- ScPd5Al (space group P4/mmm): DFT-r2SCAN Vzz(Sc) -0.66 ×10²¹ V/m², Sc quadrupolar asymmetry parameter ηQ 0.00, magnitude of the Sc quadrupole coupling constant 3.50 MHz, highest-frequency Sc NQR line 0.751 MHz, Vzz(Al) -0.56 ×10²¹ V/m², Al quadrupolar asymmetry parameter ηQ 0.00